Formula; Space group; Case; Theory; Remark; Result
tetragonal Ra₂LaMoO₆; No. 139; nitrogen-on-oxygen substitution (NO), 1-in-18 replacement; r2SCAN meta-GGA; -; "lattice constant a 6.169 Å; lattice constant c 8.680 Å; mean distance from the doped site to its nearest neighbour 1.759 Å; change in volume per atom 0.575 %"
monoclinic ScSbSe₂Te; No. 8; 2D sheet, 1-layer-thick film; HISS+SOC; -; calculated band gap 1.64 eV
tetragonal Ta₂NbIr; No. 131; silver-on-iridium substitution (AgIr), 1-in-8 replacement; HISS; -; density of states within about 0.4 eV of the Fermi level 0.477 states/eV per atom
Ti3TaRu2; P4/mmm; -; r2SCAN meta-GGA; -; energy of formation -0.55 eV/atom
monoclinic Cd₂Hg₃Se₃Te₂; No. 8; chlorine-on-selenium substitution (ClSe) (site 3 of 3), 1-in-9 replacement; HSE06 hybrid DFT; doubtful; substitution energy -0.18 eV
orthorhombic Ba₃Pd₂Ga₂; No. 71; (100) facet, d_slab = 6.5 Å; HSE06 hybrid DFT; -; calculated band gap 0.00 eV
Zr2TiPt9; P-3m1; -; OFR2; doubtful: it includes the strain energy of another functional's geometry; energy of mixing from TiPt3 and ZrPt3 in the Pm-3m structure 8.039 meV/atom
tetragonal Fe₂Pt₂Ni₃; No. 139; (001) facet, d_slab = 12.4 Å; PBEsol+DMFT; -; "largest lasting moment of a d shell in the paramagnet 2.834 μB; largest instantaneous moment of a d shell 2.962 μB"
rhombohedral BaSr₂La₄O₉; No. 146; -; MACE-MPA-0 (machine-learned potential); -; bulk modulus 84 GPa
tetragonal V₂Pd₉Bi; No. 123; -; r2SCAN meta-GGA; -; "density of states within about 0.4 eV of the Fermi level 0.875 states/eV per atom; spin polarisation near the Fermi level 56.60 %; largest spin moment on one atom 1.624 μB"
tetragonal Sr₂Fe₂OSe₂F₂; No. 139; (100) facet, d_slab = 8.0 Å; HSEsol; doubtful: the run may have ended in a false, metastable or unconverged electronic or spin state; work function 3.61 eV
tetragonal BaCuN; No. 131; neutral barium vacancy (VBa), 24-atom simulation cell, with respect to the elemental phases; DFT (PBEsol); -; defect formation energy 3.62 eV